| Formula | Space group | System | Functional | Remark | Result | experiment |
|---|---|---|---|---|---|---|
| β-Ge3N4 | P63/m | +1.2% shear strain between [1-100] and [11-20] | MS0 | doubtful | hole mass (harmonic mean over directions) 5.339 m_e | - |
| wurtzite CdS | P63mc | +1% uniaxial strain along [1-100], other dimensions held | rSCAN | - | hole mass (harmonic mean over directions) 0.411 m_e | unstrained CdS (wurtzite, P63mc): hole mass 0.8 m_e |
| C4H5N3Se5 | P-1 | - | HLE16 | doubtful | hole mass (harmonic mean over directions) 1.964 m_e | - |
| AsOF | P21 | - | r2SCAN+D3(BJ) | - | hole mass (harmonic mean over directions) 1.909 m_e | - |
| ordered K0.5Rb2.5CuBr2 | C2/m | keeping the KRb5Au2Br4 lattice | LDA | doubtful | hole mass (harmonic mean over directions) 1.868 m_e | - |
| Au2HPSe4 | P1 | - | PBEsol+D3(BJ) | - | hole mass (harmonic mean over directions) 1.156 m_e | - |
| scandium sesquiselenide (Sc2Se3) | Fddd | +1.5% strain applied along the [001] axis | r2SCAN | - | hole mass (harmonic mean over directions) 0.377 m_e; energy relative to the unstrained cell 1.483 meV/atom; uniaxial stress, positive in tension 1.369 GPa | - |
| KIrSe2 | R-3m | - | optB88-vdW | - | hole mass (harmonic mean over directions) 0.882 m_e; shear modulus (Hill average) 33.12 GPa; Young's modulus (Hill average) 84.32 GPa; elastic constant C11 139.2 GPa; elastic constant C12 42.98 GPa | - |